HfTiN2 [P63/mmc] by r²SCAN => formation energy -1.88 eV/atom
Ta2B (ditantalum boride) [Fddd] by r²SCAN => formation energy -0.58 eV/atom
Ag3TaO4 [P4_122] by r2SCANh => formation energy -1.41 eV/atom
CsMgH3 [R-3m] by r²SCAN => formation energy -0.34 eV/atom